At the r2SCAN+rVV10 level, a gain peak (mostly the C-O stretch of CO bonded to Mo; the 4th highest in wavenumber of 4 such) in the infrared difference spectrum (after less before, reacting groups only, field normal to the surface, 20 cm-1 line width) of the step Mo(CO)6 → Mo(CO)5* + CO on α-cristobalite SiO2(101) with 4.9 single silanols per nm² (1.6 nm² cell) (remark: such values missed their lab check in r2SCAN+rVV10; the product may have lower forms) shows a harmonic frequency ω of 1974 cm⁻¹.